| Compound | Symmetry | Theory | Remark | Result |
|---|---|---|---|---|
| Rb2CoAs2O7 | P-421m | r2SCAN meta-GGA | - | largest local spin magnetic moment μ_spin 2.670 μ_B |
| La₂AsO₂ | I4/mmm | MACE-MPA-0 (machine-learned potential) | without LO-TO splitting | highest Γ-point phonon frequency 451 1/cm |